Calculated properties

Q: What does transition-state theory on optB88-vdW//r2SCAN+rVV10 give for the reaction Ta(NMe2)5 → C10H29N5Ta* + H* (by C-H scission; Ta(NMe2)5 = pentakis(dimethylamido)tantalum) at a full inhibitor layer of acetic acid (bound by AcOH → C2H3O2* + ½ H2; 7.6 per nm²), less one molecule per cell, on clean Ru(0001) (1.57 nm² cell, gas at 10 Pa) (remark: not checked against measurements; a product has no bond to the surface, and might desorb; with estimated vibrations)?
A: The log10 of the reverse rate constant in s⁻¹ (250 °C) is 1.5.

Task: estimate the transition-state theory on r2SCAN+rVV10 result for the reaction Mo(CO)6 → Mo(CO)5* + CO* at a full inhibitor layer of trichloro(propyl)silane (bound by Si(nPr)Cl3 → SiC3H7* + 3 Cl*; 1.3 per nm²), less one molecule per cell, on clean W(110) (1.48 nm² cell, gas at 10 Pa) (remark: not checked against measurements; from a constrained structure, not a true saddle; with estimated vibrations).
Answer: log10 of the reverse rate constant in s⁻¹ (250 °C) 12.5 and log10 of the reaction probability per collision (250 °C) 0.0

Q: What does transition-state theory on optB88-vdW//r2SCAN+rVV10 give for the reaction O-H* + MoCl5 → O-MoCl4* + HCl at a full inhibitor layer of bis(dimethylamino)dimethylsilane (bound by SiMe2(NMe2)2 + 2 H* → SiC4H13N* + C2H7N; 2.0 per nm²), less one molecule per cell, on a-WO3 with 4.1 OH/nm² (W native oxide model) (1.46 nm² cell, gas at 10 Pa) (remark: not checked against measurements; a product has no bond to the surface, and might desorb; a structure isn't fully relaxed; a surface atom is drawn up, over an unknown barrier; from a constrained structure, not a true saddle; one patch of a glass that a learned potential made; with estimated vibrations)?
A: The log10 of the reverse rate constant in s⁻¹ (400 °C) is 10.7.

Task: estimate the transition-state theory on optB88-vdW//r2SCAN+rVV10 result for the reaction O-H* + Hf(NMe2)4 → O-Hf(NMe2)3* + HNMe2 (Hf(NMe2)4 = tetrakis(dimethylamido)hafnium) at a full inhibitor layer of trimethoxy(propyl)silane (bound by Si(nPr)(OMe)3 + H* → SiC5H13O2* + CH4O; 1.8 per nm²) on O-covered TiN(111) (1 ML O in the sites the next N layer would occupy), 1/3 of the O carrying H (1.62 nm² cell, gas at 10 Pa) (remark: not checked against measurements; a surface atom is drawn up, over an unknown barrier; an unconfirmed saddle; with estimated vibrations).
Answer: log10 of the reverse rate constant in s⁻¹ (250 °C) 7.8

Q: What does transition-state theory on rev-vdW-DF2//r2SCAN+rVV10 give for the reaction Mo(CO)6 → Mo(CO)5* + CO* at a full inhibitor layer of trimethylamine (bound by NMe3 → C3H8N* + ½ H2; 3.3 per nm²), less one molecule per cell, on clean Mo(110) (1.54 nm² cell, gas at 10 Pa) (remark: not checked against measurements; from a constrained structure, not a true saddle; the inhibitors move aside, over an unknown barrier; with estimated vibrations)?
A: The log10 of the reverse rate constant in s⁻¹ (250 °C) is 9.0 and the log10 of the reaction probability per collision (250 °C) is 0.0.

Q: What does transition-state theory on optB88-vdW//r2SCAN+rVV10 give for the reaction Hf(NO3)4 → HfN4O12* (with its ring open) at a full inhibitor layer of butanethiol (bound by BuSH → C4H9S* + ½ H2; 6.1 per nm²) on clean Cu(111) (1.48 nm² cell, gas at 10 Pa) (remark: not checked against measurements; a higher saddle may lie on the way; a product has no bond to the surface, and might desorb; a surface atom is drawn up, over an unknown barrier; an unconfirmed saddle; with estimated vibrations)?
A: The log10 of the reverse rate constant in s⁻¹ (250 °C) is -1.1.

Task: estimate the transition-state theory on rev-vdW-DF2//r2SCAN+rVV10 result for the reaction O-H* + Ru(tmm)(CO)3 → O-Ru(CO)3(tmm·H)* (Ru(tmm)(CO)3 = tricarbonyl(trimethylenemethane)ruthenium) at a full inhibitor layer of butylphosphonic acid (bound by BuPO3H2 + OH* → PC4H10O3* + H2O; 3.3 per nm²), less one molecule per cell, on a-HfO2 slab with 6.7 surface OH per nm² (1.19 nm² cell, gas at 10 Pa) (remark: not checked against measurements; a product has no bond to the surface, and might desorb; from a constrained structure, not a true saddle; one patch of a glass that a learned potential made; the true top may be higher; with estimated vibrations).
Answer: log10 of the reverse rate constant in s⁻¹ (250 °C) 5.5

Task: estimate the transition-state theory on rev-vdW-DF2//r2SCAN+rVV10 result for the reaction O-H* + HfCp(NMe2)3 → O-Hf(C5H5)(NMe2)2* + HNMe2 (HfCp(NMe2)3 = (cyclopentadienyl)tris(dimethylamido)hafnium) at a full inhibitor layer of methanesulfonic acid (bound by MeSO3H + OH* → CH3SO3* + H2O; 3.4 per nm²), less one molecule per cell, on a-SiO2 slab with 4.1 surface OH per nm² (1.45 nm² cell, gas at 10 Pa) (remark: not checked against measurements; a spectator ligand has slipped on or left its metal; an unconfirmed saddle; one patch of a glass that a learned potential made; the slab has a lower form; with estimated vibrations).
Answer: log10 of the reverse rate constant in s⁻¹ (250 °C) 11.0

Q: What does transition-state theory on rev-vdW-DF2//r2SCAN+rVV10 give for the reaction O-H* + SiHCl3 → O-SiHCl2* + HCl on a-Al2O3 slab with 7.2 surface OH per nm² (1.11 nm² cell, gas at 10 Pa) (remark: this method missed its lab check on sticking probabilities; one patch of a glass that a learned potential made; other bonds change too; the slab has a lower form)?
A: The log10 of the reverse rate constant in s⁻¹ (250 °C) is 5.5 and the log10 of the reaction probability per collision (250 °C) is -0.1.